We ran HSE06+D3(BJ) on InGa3Te2S2 (space group P3m1) and found that its V/N is 26 A^3/atom. When Cs4TlI3Cl2 (space group P1) is calculated with GGA-PBEsol, the compression modulus is 11 GPa. When Hf2N2Te (space group Immm) is calculated with HSE, the enthalpy of formation is -1.6 eV/atom. We ran GGA-PBEsol on PdPtScY (space group F-43m) and found that its min. optical phonon freq. at Γ (imag. as negative) is 61.89 cm-1.